Crystal & Method & Remark & Result \\
\hline
a single Mn adatom on Cu(100) & r²SCAN+rVV10 & this method missed its lab check on barriers & hopping diffusion barrier in the easiest direction 0.414 eV; barrier for exchange with a surface atom 1.008 eV \\
Cu on Ir(111)-supported pseudomorphic bilayer Ru (one adatom) & RPBE & not checked against measurements; the added element's arrangement is assumed & hopping diffusion barrier in the easiest direction 0.096 eV \\
isolated Co adatom on one Nb layer pseudomorphic with Mo(110) & RPBE & not checked against measurements; functionals disagree on its spin; the added element's arrangement is assumed & hopping diffusion barrier in the easiest direction 0.442 eV \\
a single Ir adatom on W(110), with half a layer of O in threefold hollows (2×1) & RPBE & the same calculation in r2SCAN+rVV10 missed its lab check on barriers & hopping diffusion barrier in the easiest direction 1.142 eV; hopping diffusion barrier in the second easiest direction 2.312 eV \\
a single Co adatom on one layer of pseudomorphic Rh on Ru(0001) & PBEsol & not checked against measurements; the added element's arrangement is assumed & hopping diffusion barrier in the easiest direction 0.232 eV \\
adsorbed Cu monomer on compressively strained Rh(111) (1.5%, biaxial) & PBEsol & not checked against measurements & hopping diffusion barrier in the easiest direction 0.117 eV \\
single chromium atom on the (0001) face of cobalt & r²SCAN+rVV10 & this method missed its lab check on barriers; the saddle is unconfirmed; functionals disagree on its spin & hopping diffusion barrier in the easiest direction 0.068 eV \\
single molybdenum atom on the (0001) face of zinc & r²SCAN+rVV10 & this method missed its lab check on barriers; functionals disagree on its spin & hopping diffusion barrier in the easiest direction 0.502 eV \\
isolated Al adatom on the clean, Ti-terminated TiN(111) surface & RPBE & the same calculation in r2SCAN+rVV10 missed its lab check on barriers; the program warned about an electronic state; the slab's magnetism may be an artefact & hopping diffusion barrier in the easiest direction 0.166 eV \\
a single Ir adatom on Al(111) & r²SCAN+rVV10 & this method missed its lab check on barriers; the adatom is metastable, as it's lower once it enters or rearranges the surface & hopping diffusion barrier in the easiest direction 0.188 eV; barrier for exchange with a surface atom 0.259 eV \\
one molybdenum atom adsorbed on the bare (001) face of β-phase Mo₂N & rev-vdW-DF2 & the same calculation in r2SCAN+rVV10 missed its lab check on barriers; the adatom is metastable, as it's lower once it enters or rearranges the surface & hopping diffusion barrier in the easiest direction 0.699 eV \\
isolated Ru atom on Cl–Si(111) with one Cl bonded to every outermost Si atom & rev-vdW-DF2 & the same calculation in r2SCAN+rVV10 missed its lab check on barriers; the adatom is metastable, as it's lower once it enters or rearranges the surface; it may sink or react before it hops; it lies within the top layers, so is no ordinary adatom & hopping diffusion barrier in the easiest direction 1.080 eV \\
lone Mo adatom on the Pt-alloyed Ta(110) surface, with Pt in 25% of top-layer sites & r²SCAN+rVV10 & not checked against measurements; the added element's arrangement is assumed & hopping diffusion barrier in the easiest direction 1.476 eV; barrier for exchange with a surface atom 1.306 eV \\
single cobalt atom on the (111) face of platinum & PBEsol & the same calculation in r2SCAN+rVV10 missed its lab check on barriers & hopping diffusion barrier in the easiest direction 0.232 eV \\
isolated Mn adatom on graphene & r²SCAN+rVV10 & this method missed its lab check on barriers & hopping diffusion barrier in the easiest direction 0.125 eV \\